{"compound": "Sc₂AlInN₄", "space_group": "Imma, #74", "system": "pressurized to 6 GPa", "method": "GGA-PBE", "mean atomic volume [Å3/atom]": 11.0}